Simulation summary

formula	space group	case	method	remark	binding energy (positive for attraction) [eV]
cubic copper (Cu)	No. 225	pair of hydrogen interstitials, 108-atom host supercell, solutes separated by 4.38 Å, no host atom adjacent to both, 6 copper atoms around each hydrogen	RPBE on rescaled r²SCAN geometries	not checked against measurements	0.006
cubic aluminum (Al)	No. 225	pair of Ru atoms, each substituting for Al,, 3.12 Å pair in a 108-site cell, parent sites 2.82 Å apart, 4 host atoms common to both first shells	RPBE on rescaled r²SCAN geometries	the same calculation in r2SCAN missed its lab check on indium's pairs in Cu and Ag; takes r2SCAN's k-mesh correction, which is too large for this functional; the interaction reaches far, so further shells and periodic images may matter; may not be converged with the k-mesh	0.201